Calculated properties

Task: estimate the MGGAC result for GeSiC2 [P-4m2] (at 4 GPa).
Answer: calculated smallest direct gap 2.421 eV

Q: What does DFT (PBEsol) give for infinite-layer LaNiO2 (under biaxial strain of -0.8% in the (001) plane) (remark: without LO-TO splitting)?
A: The highest optical phonon frequency at Γ is 577 cm-1.

Task: estimate the HISS result for ordered CsK0.5Rb0.5Se0.75S0.25 [Fmm2, no. 42].
Answer: electron effective mass m* 0.35 m_0

Q: What does DFT (PBEsol) give for Be5STe4 [R3m] (+2% biaxial strain in the (10-10) plane) (remark: without LO-TO splitting)?
A: The highest optical phonon frequency at Γ is 568 cm-1.

Q: What does r2SCAN meta-GGA give for Cd2AlNO2 [Cmc21, no. 36]?
A: The E_f is -1.41 eV/atom.

Task: estimate the r2SCAN meta-GGA result for ordered HfTa0.5Nb1.5C2 [C2, no. 5].
Answer: volume per atom 13.8 A^3/atom

Q: What does DFT (PBEsol) give for ZrPdNiGa [F-43m, no. 216]?
A: The volume per atom is 15.0 A^3/atom.

Task: estimate the AFQMC result for TlBiSe2 [R3m, no. 160].
Answer: cohesion energy 3.023 eV/atom

Q: What does BLYP give for ordered Cs1.5Na1.5P [R-3m, no. 166] (remark: doubtful)?
A: The mh* (harmonic average over directions) is 2.089 m_0.

Q: What does PET-OMat-S (machine-learned potential) give for ordered CdSe0.75Te0.25 [R3m, no. 160]?
A: The lowest zone-center optical phonon frequency (negative if imaginary) is 24.92 cm-1.

Task: estimate the r2SCAN meta-GGA result for Sc4Zn3CdSn4 [Imm2].
Answer: lowest zone-center optical phonon frequency (negative if imaginary) -42.68 cm-1

Task: estimate the PET-OMat-S (machine-learned potential) result for Y2PtGe [Amm2, no. 38].
Answer: incompressibility 91 GPa

Task: estimate the r2SCAN+D3(BJ)-ATM result for LaSeF [Cmcm, no. 63].
Answer: volume per atom 26.4 A^3/atom

Q: What does r2SCAN meta-GGA give for ordered Ga0.8Al0.2P0.8As0.2 [Imm2, no. 44]?
A: The maximum first-shell Ga–neighbour separation r_max is 2.426 Å.

Q: What does rVV10 give for C2INO [P-1, no. 2] (P = 2 GPa)?
A: The volume per atom is 17.7 A^3/atom.

Task: estimate the HSE06 hybrid DFT result for PbAgBi [P63mc, no. 186] (in the CdAgBi lattice).
Answer: electronic DOS in a window of about ±0.2 eV centered on the Fermi energy 0.254 states/eV per atom